First-principles data

AlN (wurtzite), Zn content 8.33% and Ti content 8.33% of cation sites, (0001)-oriented film at 0% biaxial strain, single Al₄₀Zn₄Ti₄N₄₈ special quasirandom structure | DFT-r2SCAN (remark: not checked against measurements) | static relative permittivity εr normal to c at constant strain 8.78 | static relative permittivity εr along c at constant strain 11.48
non-crystalline In–Ga–Zn oxide with [In]:[Ga]:[Zn] = 1:3:2, O atom (bonded to 2 Ga; 2.73 Å from the defect) at an O vacancy (charge 0; the missing O was bonded to 2 Ga and 1 Zn; nearest metals Ga at 1.6 Å, Ga at 1.7 Å, Zn at 1.8 Å, Ga at 3.7 Å and Zn at 3.9 Å) | DFT-r2SCAN (remark: such values missed their lab check; a learned potential made the glass) | ¹⁷O quadrupolar coupling constant C_Q -5.34 MHz | electric-field-gradient (EFG) asymmetry η 0.81
polar orthorhombic (Pca21) ZrO₂ with Cr on 12.5% of the cation sites and compensating vacancies on 3.12% of the O sites, zero stress, single Zr₂₈Cr₄O₆₂ SQS, homogeneous polarization switching via Pbcm, O ions crossing the cation planes | r2SCAN+rVV10 (remark: includes an atom's hop to another site) | average displacement of the anions with respect to the cations 0.801 angstrom | effective anion charge averaged over the switching path -2.02 e
non-crystalline In–Ga–Zn oxide with [In]:[Ga]:[Zn] = 2:1:1, 12 O atoms (those within 4 Å of the defect) at interstitial H (charge -1; as H on metal; nearest metals In at 1.9 Å, In at 1.9 Å, In at 2.9 Å, Zn at 3.3 Å and Ga at 3.4 Å) | DFT-r2SCAN (remark: not checked against measurements; a learned potential made the glass; usually not the lowest form at this charge; without the cell's charged background, about 0.2 eV higher per unit of positive charge) | initial-state contribution to the mean oxygen 1s binding-energy shift from the same atoms in the absence of the defect -0.02 eV